LAK on r2SCAN geometries predicts that an In atom (neighbours O at 2.03, 2.06, 2.11 and 2.13 Å; nearest metal Zn at 3.09 Å; 7.7 Å from the defect) at an O vacancy holding one H (charge 0; as H on metal; the missing O was bonded to 1 In and 2 Ga; nearest metals Ga at 1.7 Å, Ga at 1.7 Å, Zn at 2.9 Å, In at 3.4 Å and Zn at 3.5 Å) in a-InGaZnO4 obtained at a quenching rate of 270 K ps⁻¹ (remark: not checked against measurements; a learned potential made the glass; the isotropic part lacks core polarization; this form is never the stable one in HSE06) has an A_iso(¹¹⁵In) of 85.0 MHz, a principal hyperfine parameter Aii of ¹¹⁵In (smallest in magnitude) of 81.0 MHz, a principal ¹¹⁵In hyperfine coupling constant of intermediate magnitude of 82.0 MHz and a largest-magnitude principal value of the ¹¹⁵In hyperfine tensor of 91.0 MHz.
HSE06 on r2SCAN geometries gives an In atom (neighbours O at 2.10, 2.11, 2.15 and 2.19 Å; nearest metal In at 3.26 Å; 2.07 Å from the defect) with the most spin in its sphere at an O vacancy with one H 2.9 Å away (charge 0; as H on metal; the missing O was bonded to 3 In and 1 Zn; the metals nearest to the vacant site are In at 2.1 Å, In at 2.2 Å, Zn at 2.3 Å, In at 2.3 Å and In at 3.6 Å) in non-crystalline In–Ga–Zn oxide with [In]:[Ga]:[Zn] = 4:1:1 (remark: not checked against measurements; a learned potential made the glass; it may ionize in a larger cell; this method's Ga and In couplings were 30 to 70% too small in two measured radicals; the isotropic part lacks core polarization; this form is never the stable one in HSE06) an A_iso(¹¹⁵In) of 3063 MHz, a principal hyperfine parameter Aii of ¹¹⁵In (smallest in magnitude) of 3009 MHz, a principal ¹¹⁵In hyperfine coupling constant of intermediate magnitude of 3013 MHz and a largest-magnitude principal value of the ¹¹⁵In hyperfine tensor of 3168 MHz.